Computed values

- Ni2Ti2HfSi3 (space group Pm, No. 6), +2% biaxial strain in the (001) plane: PBEsol maximum distance from Si to its first-shell neighbors 2.813 Å, perpendicular strain ε_⊥ along the (001) normal -3.181 %
- Sn2GeSiO8 (space group Pmmm, No. 47), +1.6% uniaxial strain along [100]: PBE maximum distance from Si to its first-shell neighbors 1.940 Å, mean transverse normal strain -0.587 %
- RuNiGeSi (space group P21), +1% uniaxial strain along [010]: PBEsol maximum distance from Si to its first-shell neighbors 2.967 Å, mean transverse normal strain -0.355 %
- ordered Ge0.5625Si0.4375 (space group Pm, No. 6), +1.2% biaxial strain in the (100) plane: PBEsol maximum distance from Si to its first-shell neighbors 2.443 Å, perpendicular strain ε_⊥ along the (100) normal -0.581 %
- HfZrGe2Si2 (space group C2, No. 5), -2.25% uniaxial strain along [001]: PBEsol maximum distance from Si to its first-shell neighbors 3.444 Å, mean transverse normal strain 0.483 %
- ZrTi3Si2Ge2 (space group Pm), at 4 GPa: r2SCAN maximum distance from Si to its first-shell neighbors 2.804 Å, volume strain ε_V -2.636 %
- FeB-type TiSi, +2% uniaxial strain along [010]: LDA maximum distance from Si to its first-shell neighbors 2.706 Å, mean transverse normal strain -0.564 %
- ordered Zr0.5Ti0.5Si2 (space group Amm2, No. 38), -1.2% biaxial strain in the (001) plane: PBEsol maximum distance from Si to its first-shell neighbors 3.083 Å, perpendicular strain ε_⊥ along the (001) normal 1.007 %
- beta-SiBr4, +1.5% biaxial strain in the (100) plane: r²SCAN+D3(BJ) maximum distance from Si to its first-shell neighbors 2.197 Å, perpendicular strain ε_⊥ along the (100) normal -0.725 %
- ZnSiO3 (space group C2/m, No. 12), +3% uniaxial strain along [010]: PBE maximum distance from Si to its first-shell neighbors 2.022 Å, mean transverse normal strain -0.574 %
- Mo2WSi6 (space group C222, No. 21), +2% uniaxial strain along [100]: PBEsol maximum distance from Si to its first-shell neighbors 2.712 Å, mean transverse normal strain -0.365 %
- Ti2ZrSi2Ge (space group Cmmm, No. 65): PBE maximum distance from Si to its first-shell neighbors 3.051 Å
- Zr2SiPb (space group Pmn2_1, No. 31), -1% uniaxial strain along [010]: PBEsol maximum distance from Si to its first-shell neighbors 2.834 Å, mean transverse normal strain 0.316 %
- SnGe2SiO8 (space group Immm, No. 71), +3% uniaxial strain along [001]: PBEsol maximum distance from Si to its first-shell neighbors 2.045 Å, mean transverse normal strain -0.236 %
- ordered Ge0.125Si0.875 (space group Amm2, No. 38): PBEsol maximum distance from Si to its first-shell neighbors 2.396 Å
- MoWGeSi3 (space group Amm2, No. 38): PBEsol maximum distance from Si to its first-shell neighbors 2.700 Å
- PdNiSi2 (space group Pmn21): PBEsol maximum distance from Si to its first-shell neighbors 2.692 Å
- C54 TiSi2 (space group Fddd), -1% uniaxial strain along [010]: PBEsol maximum distance from Si to its first-shell neighbors 2.766 Å, mean transverse normal strain 0.068 %
- ordered NiSi0.25Ge0.75 (space group Pmn2_1, No. 31), -1.5% uniaxial strain along [001]: r2SCAN maximum distance from Si to its first-shell neighbors 2.400 Å, mean transverse normal strain 0.463 %
- CoNi3Si8 (space group C2/m), +1% uniaxial strain along [010]: PBEsol maximum distance from Si to its first-shell neighbors 2.682 Å, mean transverse normal strain -0.262 %
- NiPtSi2 (space group Pmn2_1, No. 31), at 12 GPa: PBEsol maximum distance from Si to its first-shell neighbors 2.665 Å, volume strain ε_V -5.499 %
- ordered TiGe0.25Si1.75 (space group C2, No. 5), -3% uniaxial strain along [001]: PBEsol maximum distance from Si to its first-shell neighbors 3.182 Å, mean transverse normal strain 0.551 %
- SiGe7 (space group Pmm2), +0.5% biaxial strain in the (001) plane: PBE maximum distance from Si to its first-shell neighbors 2.465 Å, perpendicular strain ε_⊥ along the (001) normal -0.206 %
- RuPt2CoSi4 (space group Pm, No. 6), at 6 GPa: r2SCAN maximum distance from Si to its first-shell neighbors 2.836 Å, volume strain ε_V -2.725 %